With BEEF-vdW against the same mixture relaxed again, we obtain for ordered Hf<sub>0.25</sub>Zr<sub>0.75</sub>N [R-3m] (compare: mixture) a reaction energy for formation from competing phases with the BEEF-vdW functional of 19 meV atom⁻¹.
With BEEF-vdW against the same mixture relaxed again, we obtain for Bi<sub>2</sub>O<sub>2</sub>Te [I4/mmm] (compare: mixture) a reaction energy for formation from competing phases with the BEEF-vdW functional of 8 meV atom⁻¹.
Calculations on B<sub>2</sub>IrV<sub>2</sub> [Pnnm] (compare: mixture) with BEEF-vdW against the same mixture relaxed again yield a reaction energy for formation from competing phases with the BEEF-vdW functional of 51 meV atom⁻¹.
Calculations on Al<sub>2</sub>O<sub>9</sub>Y<sub>4</sub> [P2<sub>1</sub>/c] (compare: mixture) with BEEF-vdW against the same mixture relaxed again yield a reaction energy for formation from competing phases with the BEEF-vdW functional of -12 meV atom⁻¹.
With BEEF-vdW against the same mixture relaxed again, we obtain for N<sub>4</sub>TaTi<sub>4</sub> [I4/m] (compare: mixture) a reaction energy for formation from competing phases with the BEEF-vdW functional of 35 meV atom⁻¹.
Calculations on AlCaLaO<sub>4</sub> [I4mm] (compare: mixture) with BEEF-vdW against the same mixture relaxed again yield a reaction energy for formation from competing phases with the BEEF-vdW functional of 26 meV atom⁻¹.
Calculations on In<sub>3</sub>Se<sub>4</sub> [R-3m] (compare: mixture) with BEEF-vdW against the same mixture relaxed again yield a reaction energy for formation from competing phases with the BEEF-vdW functional of 35 meV atom⁻¹.
With BEEF-vdW against the same mixture relaxed again, we obtain for BaGeNi<sub>2</sub> [Pmmn] (compare: mixture) a reaction energy for formation from competing phases with the BEEF-vdW functional of -11 meV atom⁻¹.